Simulation summary

Q: What does MS-PBEl give for the (10-10) LaRhGa surface (P-62m, hexagonal) (12.3-Å-thick slab) (remark: doubtful: it includes the strain energy of another functional's geometry)?
A: The γ_surf is 1.08 J/m^2.

Q: What does DFT (PBEsol) give for the (110) RhPt surface (I41/amd, tetragonal) (5.4-Å-thick slab)?
A: The γ_surf is 2.66 J/m^2.

Q: What does r2SCAN+SOC give for the (11-20) CsCaSbBr6 surface (P312, trigonal) (7.3-Å-thick slab) (remark: doubtful: it includes the strain energy of another functional's geometry)?
A: The γ_surf is 0.15 J/m^2.

Task: estimate the r2SCAN meta-GGA result for the (100) SrCoSi surface (P4/nmm, tetragonal) (5.8-Å-thick slab).
Answer: γ_surf 1.19 J/m^2

Q: What does BLYP give for the (010) ScPdP surface (Pnma, orthorhombic) (7.6-Å-thick slab) (remark: doubtful: it includes the strain energy of another functional's geometry)?
A: The γ_surf is 1.19 J/m^2.

Task: estimate the HISS result for the (100) KAuBr3 surface (C2/m, monoclinic) (21.5-Å-thick slab) (remark: doubtful: it includes the strain energy of another functional's geometry).
Answer: γ_surf 0.13 J/m^2

Q: What does PET-OMat-S (machine-learned potential) give for the (110) surface of MgSc3Au2 (P4/mmm) (9.7 Å film)?
A: The γ_surf is 1.05 J/m^2.

Task: estimate the PBEsol+U result for the (110) fluorite neptunium(IV) oxide surface (9.4-Å-thick slab) (remark: doubtful: it includes the strain energy of another functional's geometry).
Answer: γ_surf 1.55 J/m^2

Task: estimate the HSE06 hybrid DFT result for the (100) Pd8InAl2 surface (C2/m, monoclinic) (12.9-Å-thick slab) (remark: doubtful: it includes the strain energy of another functional's geometry).
Answer: γ_surf 1.59 J/m^2

Q: What does DFT (PBEsol) give for the (10-10) 3R-YCuO2 surface (6.1-Å-thick slab)?
A: The γ_surf is 1.62 J/m^2.

Task: estimate the PET-OMAD-S (machine-learned potential) result for the (110) surface of YAlC (Cmcm) (9.7 Å film).
Answer: γ_surf 2.07 J/m^2

Task: estimate the HSE06 hybrid DFT result for the (11-20) Ti3VC2Sb2 surface (P3m1, trigonal) (8.0-Å-thick slab) (remark: doubtful: it includes the strain energy of another functional's geometry).
Answer: γ_surf 1.77 J/m^2